amorphous indium gallium zinc oxide with an atomic ratio of In:Ga:Zn = 3:1:2, In atom (bonded to 6 O; 2.81 Å from the defect) at interstitial H (charge -1; as a hydroxyl; nearest metals Ga at 2.3 Å, Zn at 2.5 Å, In at 2.6 Å, In at 2.8 Å and Zn at 2.8 Å) by HSE06 on r2SCAN geometries (remark: such values missed their lab check, which had only other elements; a learned potential made the glass; it may ionize in a larger cell; metals trap two of the electrons, and in HSE06 such forms are almost never as stable as charge +1; the sign means little, as η is near 1) -> ¹¹⁵In NMR quadrupolar coupling parameter C_Q -382 MHz
amorphous indium gallium zinc oxide with an atomic ratio of In:Ga:Zn = 10:1:1, In atom (bonded to 5 O at 2.02 to 2.27 Å), defect-free quenched configuration #6 by HSE06 on r2SCAN geometries (remark: such values missed their lab check, which had only other elements; a learned potential made the glass) -> ¹¹⁵In NMR quadrupolar coupling parameter C_Q -113 MHz